First-principles data

When Ti3TaMo8 (Immm) is calculated with r2SCAN meta-GGA, the imaginary dielectric function ε2 (interband only) at 3 eV is 21 and the imaginary dielectric function ε2 (interband only) at 5 eV is 17.